DFT results

1. FeCoCd [P63/mmc, hexagonal]: PET-OMat-S (machine-learned potential) lowest zone-centre optic mode frequency (negative when imaginary) -90.91 cm⁻¹
2. potassium oxide (K2O) [Pnma, orthorhombic]: DFT-PBEsol lowest zone-centre optic mode frequency (negative when imaginary) 61.85 cm⁻¹, optical absorption threshold at 10 per micron 3.673 eV, reflectance (589 nm) 11.05 %, refractive index at 589 nm 1.996, absorption index k at 589 nm 0.000, refractive index at 193 nm 1.416
3. Cs2TiWN4 [I-4]: MACE-MPA-0 (machine-learned potential) lowest zone-centre optic mode frequency (negative when imaginary) 37.88 cm⁻¹
4. C7H10O5 [P1, triclinic], under 2 GPa pressure: rVV10 lowest zone-centre optic mode frequency (negative when imaginary) 91.01 cm⁻¹